| Crystal | System | Method | Remark | Reactive adsorption energy E$_{ads}$ vs. gas-phase adsorbate (more negative = stronger binding) [eV] |
|---|---|---|---|---|
| SiH2Cl2 adsorbed on GaN(0001), with three F for every four top Ga atoms | coverage 0.95 per nm², reacted: split into SiH2Cl (on F and Ga) and Cl (on Ga), 1 Si-Cl bond opened | HSE06-D3//r2SCAN+rVV10 | not checked against measurements; the slab has an unscreened polarization field; other products may be lower | -1.96 |